Computed values

Task: estimate the r²SCAN+rVV10 result for an ordered Cd₀.₈Zn₀.₂Se(011̄20) slab [R3m, #160] (Cd₄ZnSe₅-terminated, with Cd₄ZnSe₅ beneath, from the bulk band edges).
Answer: electron affinity 4.91 eV